First-principles data

[r²SCAN] TaMnPt14 [P4/mmm, No. 123]: mean Bader basin volume (Ta) = 11.3 Å³, mean Bader basin volume (Mn) = 9.5 Å³, mean Bader basin volume (Pt) = 16.0 Å³
[r²SCAN] Y3AuAl2 [P4/mmm, No. 123]: interband ε2 (3 eV) = 13, interband ε2 (5 eV) = 5.4
[r²SCAN] Ba7H12Br2 [P-6, No. 174]: gap slope with pressure = -29.3 meV/GPa, theoretical gap slope with log volume = 0.92 eV, theoretical least direct gap slope with log volume = 1.25 eV, hydrostatic bulk modulus = 31.5 GPa
[r²SCAN] La2AgCuO2Se2 [P-4m2]: mean Bader charge (Ag) = 0.20 e, mean Bader charge (La) = 2.05 e, mean Bader charge (Cu) = 0.38 e, mean Bader charge (O) = -1.35 e, mean Bader charge (Se) = -0.99 e
[r²SCAN shifted to the HSE06 gap+SOC] Bi2Sn2O7 [Cc]: onset of direct absorption at 1 per μm = 3.62 eV, theoretical onset above band gap = 0.27 eV, onset of direct absorption at 10 per μm = 3.88 eV, direct absorption at 589 nm = 0.00 per μm, efficiency of an ideal solar cell 0.5 μm thick by direct absorption = 1.0 %
[r²SCAN] AmHf(BO3)2 [R-3c]: mean Bader basin volume (Am) = 21.5 Å³, mean Bader basin volume (Hf) = 9.9 Å³, mean Bader basin volume (B) = 1.6 Å³, mean Bader basin volume (O) = 14.5 Å³
[HSE] TlTa(PO4)2 [P-3m1]: theoretical band gap = 4.5 eV
[r²SCAN+rVV10] AuVTe4 [C2/m, No. 12]: largest spin moment within a sphere = 1.92 μB
[r²SCAN] Sc3RhIn2AlGe2 [Amm2, No. 38]: unscreened plasma energy of free electrons = 2.69 eV, lowest plasmon = 14.75 eV, sunlight absorbed by an opaque piece = 50 %, daylight through a 10 nm film = 21 %, width of hyperbolic range = 0.00 eV, mean interband ε2 from 800 to 2500 nm = 17
[HSE] Ca3AlP3 [P-1, No. 2]: theoretical least direct gap = 2.55 eV, theoretical band gap with spin-orbit coupling = 2.34 eV
[HSE] PbMgMnBr6 [P-31c]: theoretical band gap = 4.0 eV
[r²SCAN] Ru2ZnP [Cmcm, No. 63]: mean Bader basin volume (Ru) = 15.3 Å³, mean Bader basin volume (Zn) = 11.5 Å³, mean Bader basin volume (P) = 11.9 Å³
[r²SCAN+U] Sr6Co5O15 [C2, No. 5]: elastic constant (C44) = 51.9 GPa, elastic constant (C55) = 86.2 GPa, elastic constant (C66) = 48.6 GPa, elastic constant (C15) = -39.7 GPa, elastic constant (C25) = 2.1 GPa, elastic constant (C35) = -10.5 GPa
[r²SCAN] Ag2CdGeS4 [Pna21]: shear modulus = 15.6 GPa, Young's modulus = 43.0 GPa, Poisson ratio = 0.38, density = 4.76 g/cm³, hydrostatic bulk modulus = 58.3 GPa, universal anisotropy index = 0.25 [experimental value: density 4.827 g/cm³ (orthorhombic, Pna2_1, X-ray density)]
[r²SCAN+rVV10] H2Te2O3F4 [Fdd2, No. 43]: field gradient Vzz (H) = 3.23 ×10²¹ V/m², field gradient's asymmetry (H) = 0.13, quadrupole coupling size (H) = 0.223 MHz, highest NQR line (H) = 0.174 MHz, field gradient Vzz (Te) = -50.1 ×10²¹ V/m², field gradient's asymmetry (Te) = 0.48
[r²SCAN] Pr3Ir4Ge13 [Pm-3n, No. 223]: electrons per atom (filled shells, Pr 5d) = 2.3, band centre from the Fermi level (filled shells, Pr 5d) = -3.53 eV, electrons per atom (filled shells, Ir 5d) = 8.0, band centre from the Fermi level (filled shells, Ir 5d) = -3.58 eV, electrons per atom (filled shells, Ge 4s) = 1.5, band centre from the Fermi level (filled shells, Ge 4s) = -8.62 eV
[r²SCAN] AgInCr4Se8 [F-43m, No. 216]: mean spins with what they induce (Cr) = 3 μB
[r²SCAN] Y2Ir3ZnGe4 [P-4m2, No. 115], Ir-193 Moessbauer spectrometry: mean isomer shift against Ir metal = 0.39 mm/s
[r²SCAN] YCoIr2Ga4 [R-3m, No. 166]: states at the Fermi level = 0.41 per eV per atom
[r²SCAN] PdCu2Zn [I-4m2]: mean Bader charge (Pd) = -0.51 e, mean Bader charge (Cu) = 0.07 e, mean Bader charge (Zn) = 0.38 e
[r²SCAN] RuRhPt6 [C2/m, No. 12]: electrons per atom (filled shells, Ru 4d) = 7.1, band centre from the Fermi level (filled shells, Ru 4d) = -2.95 eV, electrons per atom (filled shells, Rh 4d) = 8.2, band centre from the Fermi level (filled shells, Rh 4d) = -2.64 eV, electrons per atom (filled shells, Pt 5d) = 8.9, band centre from the Fermi level (filled shells, Pt 5d) = -3.67 eV
[r²SCAN] YPtAl3 [Pnma, No. 62]: states at the Fermi level per eV per atom of its element (Y 4d) = 0.72, states at the Fermi level per eV per atom of its element (Pt 5d) = 0.16, states at the Fermi level per eV per atom of its element (Al 3p) = 0.23
[r²SCAN] Sr3Ni4Ir2 [C2/m, No. 12]: elastic constant (C46) = 15.2 GPa
[r²SCAN+U] Cs3VOF5 [I4mm]: volume = 21 Å³ per atom